Calculated properties

DFT (r2SCAN) run on HfZrO4 (Pc), La on Zr's site next to Ta on Hf's site, polar orthorhombic phase, Hf and Zr in alternate (001) planes, charge 0 (remark: such values missed their lab check) finished: initial-state O 1s core-level binding energy shift relative to the pristine crystal for an atom 0.9 Å from the defect center = 0.10 eV, initial-state O 1s core-level binding energy shift relative to the pristine crystal for an atom 2.1 Å from the defect center = 0.57 eV, initial-state O 1s core-level binding energy shift relative to the pristine crystal for an atom 2.2 Å from the defect center = -0.23 eV, initial-state O 1s core-level binding energy shift relative to the pristine crystal for an atom 2.6 Å from the defect center = 0.20 eV, initial-state O 1s core-level binding energy shift relative to the pristine crystal for an atom 2.7 Å from the defect center = 0.27 eV, initial-state O 1s core-level binding energy shift relative to the pristine crystal for an atom 2.9 Å from the defect center = -0.15 eV
DFT (r2SCAN) run on orthorhombic antipolar HfO2 (space group No. 61, Pbca) containing holmium on 18.8% of its cation sites and charge-balancing oxygen vacancies on 4.69% of its O sites, stress-free, Hf26Ho6O61 SQS supercell, one configuration (remark: not checked against measurements; a more distorted form of the stress-free antipolar phase is lower) finished: shortest pseudocubic lattice parameter = 5.084 angstrom, intermediate pseudocubic lattice constant = 5.134 angstrom, longest pseudocubic axis = 5.253 angstrom
LAK on r²SCAN geometries run on F-43m 3C-SiC with Mg impurities filling 3.12% of the C sites (N_Mg = 1.5×10²¹ cm⁻³), neutral dopant in a 3m configuration, repeated periodically, cell clamped at the dopant-free r2SCAN lattice, SO coupling ignored (remark: not checked against measurements; another form is close in energy, and other methods may prefer it; other states lie between the host-like edges) finished: calculated doped-minus-undoped band gap difference using the host-like band edges = 0.151 eV
DFT (PBEsol) run on Ti6 cluster adsorbed on monolayer MoTe2, lowest-energy isomer identified, without surface reaction (remark: the same calculation in r2SCAN+rVV10 missed its lab check; the program warned about an electronic state) finished: energy to remove one atom from the cluster as an isolated adatom = 2.21 eV
r²SCAN-D4/SMD//B3LYP-D4 run on Ge-O bond breaking in the cluster Ge(GeH3)3-OGeH3, modelling the native oxide of germanium, by H3PO4 in aqueous solution, 3 added explicit waters, c(etchant) = 1 mol/L, direct no-adduct path instead of the lowest path located (remark: this method missed its lab check) finished: Gibbs free energy barrier at 25 °C (largest rise from the reactants or any preceding minimum) = 61.8 kJ mol⁻¹
transition-state theory on r²SCAN+rVV10 run on clean GaAs(001)-β2(2×4), reaction Sb(CH3)3(g) → Sb(CH3)2* + CH3* (dissociative adsorption; Sb(CH3)2 goes to the As atom and CH3 to the Ga atom) at a threefold atom at the trench's edge and the dimer atom that it bears (bare Ga and bare As), 2.55 nm² cell (remark: this method missed its lab check on barriers; a higher saddle may lie on the way; a lower path may exist) finished: log10(rate/s⁻¹) per free site from the gas at 1 Torr, 400 °C = -4.4, log10(rate/s⁻¹) per free site from the gas at 1 Torr, 550 °C = -3.5, log10(rate/s⁻¹) per free site from the gas at 1 Torr, 700 °C = -2.9, log k (base 10, s⁻¹) referenced to the adsorbed state, T = 400 °C = -0.7, log k (base 10, s⁻¹) referenced to the adsorbed state, T = 550 °C = 1.6, log k (base 10, s⁻¹) referenced to the adsorbed state, T = 700 °C = 3.3
r²SCAN + T-matrix and Boltzmann transport run on indium gallium zinc oxide (R3m), Ga-site Al (AlGa), ordered structure, neutral charge state, defect concentration 1×10²⁰ cm⁻³ (remark: this method missed its lab check; the real, disordered material conducts heat much less well) finished: mean rate of pure mass-difference scattering of phonons by defects at 1.5 THz = 0.19 ns⁻¹, mean rate of pure mass-difference scattering of phonons by defects at 4 THz = 2.5 ns⁻¹
DFT (r2SCAN) run on gallium at the [1-10] tilt Σ3 (111) symmetric coincidence-site-lattice grain boundary in BCC Mo, one impurity atom per 0.69 nm² (remark: not checked against measurements) finished: surface segregation energy from a substitutional site in bulk Mo, solute at its most stable site on either fracture surface (negative if bound) = -1.38 eV
PBE0-D3(BJ) on r²SCAN+rVV10 geometries run on amorphous Sc2O3, reaction Sc-O + HF → Sc-F + H-O of one molecule with one Sc-O bond, at one 2.03 Å bond picked as typical, with the attacked Sc bonded to 6 O, and the leaving O to 4 Sc at angles of 92°, 98° and 119° to the bond (remark: a learned potential made the glass) finished: calculated electronic gap of the cell at k = 0 before the gas molecule enters = 6.41 eV
HSE06 on r²SCAN geometries run on amorphous In-Ga-Zn oxide (In:Ga:Zn = 1:1:2), In atom (neighbours O at 2.08, 2.12, 2.16 and 2.19 Å; nearest metal Zn at 3.30 Å; 2.06 Å from the defect) at an O vacancy with one H 4.3 Å away (charge 0; as H on metal; the missing O was bonded to 2 In and 2 Zn; the metals nearest to the vacant site are Zn at 1.9 Å, In at 2.1 Å, Zn at 2.2 Å, Zn at 2.6 Å and Zn at 3.2 Å) (remark: not checked against measurements; a learned potential made the glass; it may ionize in a larger cell; this method's Ga and In couplings were 30 to 70% too small in two measured radicals; the isotropic part lacks core polarization; this form is never the stable one in HSE06) finished: ¹¹⁵In hyperfine tensor average (Axx + Ayy + Azz)/3 = 1451 MHz, ¹¹⁵In HFCC (smallest-magnitude principal component) = 1417 MHz, ¹¹⁵In hyperfine coupling tensor principal component (intermediate in magnitude) = 1418 MHz, ¹¹⁵In HFCC (largest-magnitude principal component) = 1518 MHz
DFT (LDA) run on tetragonal (P42/nmc) HfO2 with La on 3.12% of the cation sites and V on 3.12% of the cation sites, stress-free, one quasi-random Hf30LaVO64 cell (remark: the same calculation in r2SCAN+rVV10 missed its lab check; the tetragonal cell is distorted, and is tetragonal only on average) finished: ΔE vs. Pca2_1 = 22.7 meV per formula unit
hybrid DFT (HSE06) run on alpha-Al2O3 (R-3c), Na on Al's site, net spin 2 μB at charge +2 and 3 μB at charge +1, in a metastable form at charge +1 (remark: the spin is unsure) finished: (1+/2+) level relative to the valence band maximum = 0.40 eV, (1+/2+) level's depth below the conduction band minimum = 7.71 eV
r²SCAN+rVV10 run on hydroxylated monoclinic HfO2(-111) surface (2.3 terminal OH/nm², 2.3 bridging OH/nm²), surface Hf atom (bonded to 6 O, and to Cl of the adsorbate; 1.9 Å below the adsorbate-free surface's top heavy atom; one of 2 alike) beside intact adsorbed PCl3, adsorbed at an areal density of 0.76/nm² (remark: at best metastable, as a reacted form is lower) finished: shortest Hf–O bond = 1.99 angstrom, longest Hf–O bond = 2.25 angstrom, r(Hf_surf–Cl_ads) = 2.94 angstrom
HSE06 on r²SCAN geometries run on amorphous In-Ga-Zn oxide (In:Ga:Zn = 1:3:2), Ga atom (neighbours O at 1.86, 1.87 and 1.89 Å; H at 1.60 Å; nearest metal Zn at 2.92 Å; 1.6 Å from the defect) at an O vacancy holding one H (charge -1; as H on metal; the missing O was bonded to 2 Ga and 2 Zn; nearest metals Ga at 1.8 Å, Zn at 2.2 Å, Ga at 2.4 Å, Zn at 3.3 Å and Ga at 3.6 Å) (remark: such values missed their lab check; a learned potential made the glass; metals trap two of the electrons, and in HSE06 such forms are almost never as stable as charge +1) finished: C_Q (e²qQ/h) of ⁷¹Ga = 14.9 MHz, ηQ = 0.54
r²SCAN molecular dynamics run on β-Si3N4(0001) with 6.0 NH2 and 6.0 NH per nm², then modified (NH2 replaced by Cl: 0.7 per nm²), recoil ejection of SiCl from the surface, 37.37 eV center-of-mass recoil of SiCl along the outward normal, with its Si atom 2.30 Å below the highest atom and 3 Si-N bonds to the substrate, cell area 1.50 nm², T = 0 K, one trajectory finished: PE gain (t = 5.08 fs) = 2.38 eV, PE gain (t = 10.23 fs) = 6.18 eV, PE gain (t = 15.46 fs) = 9.11 eV, PE gain (t = 21.62 fs) = 10.97 eV, PE gain (t = 26.93 fs) = 12.14 eV, PE gain (t = 33.24 fs) = 13.51 eV
transition-state theory with Eckart tunneling on ωB97M-V//ωB97X-D3(BJ) run on gas-phase oxidative addition of SiH4 to Pt(CH2CHCH2)2 to form PtH(CH2CHCH2)2(SiH3) (remark: this method missed its lab check on rates; may be far slower at low pressure) finished: log10 of the reaction efficiency k/k_coll at 100 °C in the high-pressure limit = -8.5, log10 of the reaction efficiency k/k_coll at 200 °C in the high-pressure limit = -7.5, log10 of the reaction efficiency k/k_coll at 300 °C in the high-pressure limit = -6.8, log10 of the reaction efficiency k/k_coll at 400 °C in the high-pressure limit = -6.3
PBEsol on HSE06 geometries run on wurtzite aluminum nitride, complex of Al-site Li and Al-site Ti (LiAl–TiAl), charge -2, spin 1/2, about Cs symmetry, nucleus: Al with 4 N at 1.86 to 1.92 Å, 3.26 Å from the atom with the most spin, mean of 2 alike (remark: the isotropic part lacks core polarization) finished: ²⁷Al isotropic hyperfine coupling constant = 13.9 MHz, axial part b of the aluminum-27 hyperfine interaction (A∥ = A_iso + 2b) = 1.08 MHz
LAK on r²SCAN geometries run on a-InGaO (In:Ga = 3:1), In atom (neighbours O at 2.09, 2.10, 2.12 and 2.14 Å; nearest metal Ga at 3.00 Å; 2.56 Å from the defect) at an O vacancy with one H 3.9 Å away (charge 0; as H on metal; the missing O was bonded to 1 In and 2 Ga; the metals nearest to the vacant site are Ga at 1.4 Å, In at 2.2 Å, In at 2.5 Å, In at 2.6 Å and In at 3.6 Å) (remark: not checked against measurements; a learned potential made the glass; the isotropic part lacks core polarization; this form is never the stable one in HSE06) finished: ¹¹⁵In hyperfine tensor average (Axx + Ayy + Azz)/3 = 186 MHz, ¹¹⁵In HFCC (smallest-magnitude principal component) = 166 MHz, ¹¹⁵In hyperfine coupling tensor principal component (intermediate in magnitude) = 167 MHz, ¹¹⁵In HFCC (largest-magnitude principal component) = 224 MHz
transition-state theory on HSE06-D3(BJ) on r²SCAN+rVV10 geometries run on one Br atom on free-standing graphene with a divacancy rebuilt as three pentagons and three heptagons (remark: not checked against measurements; bonds of the sheet break open; the atom probably desorbs more easily than it passes; rough, by a factor of ten or more; no tunnelling) finished: log10 k (k in s⁻¹) for crossing the sheet's penetration barrier at 25 °C, starting from the landing site = -137.4, log10 k (k in s⁻¹) for crossing the sheet's penetration barrier at 400 °C, starting from the landing site = -54.5
HSEsol run on cubic diamond (carbon), complex of a Be substitutional and a C self-interstitial (Be_C–C_i), ground-state configuration in each charge state (remark: the spin is unsure) finished: relaxation volume (charge state -2, electron reservoir at the VBM) = 13.3 Å³, trace of the relaxation volume tensor for q = -2, EF at the CBM = 11.6 Å³, minimum dE_f/dε over defect orientations for biaxial tensile strain in the (001) plane, q = -2, EF at the VBM = -1064 meV/%, maximum dE_f/dε over defect orientations for biaxial tensile strain in the (001) plane, q = -2, EF at the VBM = -377 meV/%, strain sensitivity of the defect formation energy under [110] uniaxial tensile stress, signed minimum over orientations (q = -2, Fermi level at VBM) = -545 meV/%, upper limit over orientations of the formation energy vs. tensile strain slope, uniaxial stress along [110], charge -2, Fermi energy at the valence band edge = -161 meV/%
DD-PBE0 on r²SCAN geometries run on an extra Ru atom in amorphous MgAl2O4, charge -1, Fermi level at mid-gap, mean over cells' lowest sites (remark: not checked against measurements; a learned potential made the glass) finished: solution energy (atomic Ru reference) = 1.07 eV
harmonic transition-state theory on r²SCAN+rVV10//rev-vdW-DF2 run on dissociation of adsorbed Zr(CH3)F3 into adsorbed ZrF3 and CH3 on the Al-terminated (110) surface of D0₂₃ ZrAl3 (remark: the same calculation in rev-vdW-DF2 missed its lab check on barriers) finished: log10(kf/s⁻¹) at 200 °C = 1.3, log10(kf/s⁻¹) at 300 °C = 3.5, log10(kf/s⁻¹) at 400 °C = 5.0, log10 of the backward rate constant in site⁻¹ s⁻¹ at 300 °C and unit coverages = 8.2
hybrid DFT (HSE06) run on hexagonal lanthanum oxide (P-3m1), La-site Ti (TiLa), charge +2, spin 1/2, about Cs symmetry, nucleus: La with 7 O at 2.34 to 2.80 Å, 2.8 Å from the atom with the most spin, mean of 2 alike (remark: the isotropic part lacks core polarization) finished: smallest-magnitude principal value of the HFC tensor A(¹³⁹La) = -9.46 MHz, middle eigenvalue of the ¹³⁹La hyperfine interaction tensor (ordered by absolute value) = -10.6 MHz, principal ¹³⁹La hyperfine coupling of largest magnitude = -13.0 MHz
LAK on r²SCAN geometries run on a-InGaO (In:Ga = 1:5), O atom (bonded to 3 Ga at 1.85 to 2.03 Å), non-defective cell, melt-quench realization 3 (remark: such values missed their lab check; a learned potential made the glass) finished: ¹⁷O quadrupolar coupling constant C_Q = 4.84 MHz
r²SCAN+rVV10 run on Al/W(100) (single adatom) (remark: the slab's magnetism may be an artefact) finished: exchange-reaction energy with a surface atom = 0.671 eV
PBEsol on r²SCAN geometries run on titanium disilicide (Cmcm), Au diffusion via vacancies, on the Si site, paired with a V_Si, axes a < c < b, rich limits from the pure elements or spontaneous vacancy formation, competing phases ignored (remark: the same calculation in r2SCAN missed its lab check; diffusion in real samples may be far faster) finished: Ti-rich activation energy for diffusion via equilibrium vacancies = 1.30 eV, Si-rich activation energy for diffusion via equilibrium vacancies = 2.31 eV
ωB97X-D3(BJ) run on intermediate of the gas-phase ligand exchange Ti(N(CH3)2)2Cl2 + Al(CH3)3 → Ti(N(CH3)2)2(CH3)Cl + Al(CH3)2Cl, on the singlet surface, new bonds made with the old ones still present finished: r(Ti–Cl) of the scissile bond = 2.55 angstrom, Mayer bond order of the reaction's scissile Ti–Cl bond = 0.53, r(Al–C) of the scissile bond = 2.10 angstrom, Mayer bond order of the reaction's scissile Al–C bond = 0.60, d(Ti–C) for the bond formed by the reaction = 2.31 angstrom, MBO(Ti–C) for the bond formed during the reaction = 0.61
PBEsol on HSE06 geometries run on SiO2 on Si(001) (model 3), O vacancy (charge 0; 5.6 Å into the amorphous SiO2 from the interface; nearest its centre are Si at 1.3 Å, Si at 1.3 Å and O at 2.3 Å) in a stack (remark: atoms' shifts narrowly missed their lab check; one small model of the interface) finished: initial-state contribution to the defect-induced Si 2p binding-energy shift ΔEB, averaged over 2 atoms at a distance of 1.3 Å from the defect center = -0.02 eV, initial-state contribution to the defect-induced O 1s binding-energy shift ΔEB, averaged over 2 atoms at a distance of 2.3 Å from the defect center = 0.15 eV, defect-induced initial-state O 1s core-level shift for one atom 2.4 Å from the defect center = 0.10 eV, initial-state contribution to the defect-induced O 1s binding-energy shift ΔEB, averaged over 3 atoms at a distance of 2.5 Å from the defect center = 0.03 eV, defect-induced initial-state Si 2p core-level shift for one atom 3.7 Å from the defect center = 0.16 eV, defect-induced initial-state O 1s core-level shift for one atom 3.7 Å from the defect center = 0.05 eV
PBEsol ΔSCF on r²SCAN+rVV10 geometries run on hydroxylated anatase TiO2(001) slab with 4.7 terminally bound OH per nm² of surface, O atom (bonded to C, and to Ti of the surface; accepting an H bond from O) of intact adsorbed acetylacetone (enol), adsorbed at an areal density of 0.78/nm² (remark: the real surface's full reconstruction is left out) finished: O 1s core-level binding energy (CLBE, from the surface's pre-adsorption vacuum level, aligned to one measured peak) = 537.61 eV, EB(O 1s) − EB(substrate O 1s) = 1.92 eV
r²SCAN with semicore states run on Ga2O3 with an amorphous structure, Ga atom (bonded to 4 O at 1.82 to 1.90 Å), non-defective cell, melt-quench realization 5 (remark: such values missed their lab check; a learned potential made the glass) finished: C_Q (e²qQ/h) of ⁷¹Ga = 11.7 MHz
DD-PBE0 on HSE06 geometries run on zinc-blende gallium phosphide, complex of Ga-site Mg and a H interstitial defect (Mg_Ga–H_i), charge -1, spin 1/2, about Cs symmetry, nucleus: P with 4 Ga at 2.35 to 2.37 Å, 2.37 Å from the atom with the most spin (remark: this charge is never the stable one; the isotropic part lacks core polarization) finished: ³¹P Fermi contact hyperfine constant = 171 MHz, dipolar ³¹P hyperfine coupling T (A∥ = A_iso + 2T) = 15.8 MHz
rev-vdW-DF2 run on SiO2(101) (α-cristobalite, 4.9 single silanols/nm²), band of the O-H stretch of hydrogen-bonded OH bonded to Si (the higher in wavenumber of 2 such; one mode per cell) at the reacting site after the step O-H* + SiMe3(NC4H8) → O-SiMe2(NC4H8)* + CH4, 1.6 nm² per periodic cell (remark: such values missed their lab check in r2SCAN+rVV10; the product may have lower forms) finished: harmonic vibrational wavenumber ν̃ = 3372 cm⁻¹